Calculated properties

We ran hybrid DFT (HSE06) on N occupying the oxygen site in a-InGaZnO4 cooled from the melt at 270 K/ps (O site, original bond lengths 1.93 Å (Zn), 2.06 Å (In), 2.13 Å (In)) (remark: a learned potential made the glass; not checked against measurements, and a related check on crystals missed; a single hole may be bound too weakly; one site in one model; includes a lasting rearrangement of the glass) and found that its (+/0) thermodynamic transition level below the conduction band edge is 0.93 eV and its (+/0) thermodynamic transition level above the valence band edge is 1.51 eV.